DFT results

AgMnLa₂As₂O₂ (space group No. 115), at 300 kelvin | r2SCAN meta-GGA | median free path (heat carriers): 9.7 nm | median speed (heat carriers): 2.2 km/s | median lifetime (heat carriers): 6.4 ps
Sc₂Te₅O₁₃ (space group No. 2), at 300 kelvin | r²SCAN+rVV10 | median free path (heat carriers): 32 nm | median speed (heat carriers): 2.4 km/s | median lifetime (heat carriers): 11 ps
Zr3SnO8 (space group P-43m), at 300 K | r2SCAN meta-GGA | median free path (heat carriers): 6.5 nm | median speed (heat carriers): 3.1 km/s | median lifetime (heat carriers): 1.9 ps
UMnBa₃S₆ (space group No. 167), at 300 kelvin | r²SCAN+rVV10 | median free path (heat carriers): 38 nm | median speed (heat carriers): 2.3 km/s | median lifetime (heat carriers): 13 ps
WNi₂Se₄ (space group No. 121), at 600 kelvin | r²SCAN+rVV10 | median free path (heat carriers): 15 nm | median speed (heat carriers): 1.6 km/s | median lifetime (heat carriers): 8.0 ps
Ba₇Br₂Cl₁₂ (space group No. 174), at 300 kelvin | r²SCAN+rVV10 | median free path (heat carriers): 5.4 nm | median speed (heat carriers): 1.6 km/s | median lifetime (heat carriers): 3.4 ps
Zn₂Ba₂P₂O (space group No. 12), at 300 kelvin | r2SCAN meta-GGA | median free path (heat carriers): 47 nm | median speed (heat carriers): 2.3 km/s | median lifetime (heat carriers): 15 ps
MgS (space group R3m), at 300 K | r2SCAN meta-GGA | median free path (heat carriers): 73 nm | median speed (heat carriers): 3.3 km/s | median lifetime (heat carriers): 19 ps